DFT results

W5Ag3 (Immm, no. 71), (010) surface, film 11.3 angstroms in thickness by r2SCAN → average nearest-neighbour interatomic distance 2.668 Å, separation of the film's two opposite outermost atomic planes 9.414 Å, minimum nearest-neighbour distance 2.582 Å
Ca4LaSe5 (I4/mmm, no. 139), (110) surface, film 8.9 angstroms in thickness by HISS → near-Fermi-level density of states (DOS, window half-width ≈ 0.2 eV) 0.144 states/eV per atom